Computed values

Compound	Space group	System	experiment	Functional	Calculated band gap [eV]
cubic perovskite KSnI3	Pm-3m	on the lattice of RbSnI3	-	B3LYP	1.48
hexagonal Fe<sub>2</sub>Y	P6<sub>3</sub>/mmc	biaxial ε<sub>∥</sub> = +2.25%, (0001) plane	-	DFT-PBE	0.00
MgCdPb2O4	P4mm	-	-	HSE06@PBE	2.11
monoclinic Al<sub>3</sub>Co<sub>2</sub>Cu	C2/m	biaxial ε<sub>∥</sub> = -2.4%, (001) plane	-	DFT-PBE	0.00
cubic SrTiO3	Pm-3m	-	band gap 3.25 eV (perovskite, indirect)	HSEsol	3.18
monoclinic HfPtS<sub>4</sub>	P2/m	+2% (100) biaxial strain, out-of-plane dimension fixed	-	GLLB-SC	1.06
Be1 Hg1 Te4 Zn2	I-42m, tetragonal	-	-	HSE06@PBE	1.88
SbVC2	-	sheet, +1.2% biaxial strain in its plane	-	DFT-PBE	0.56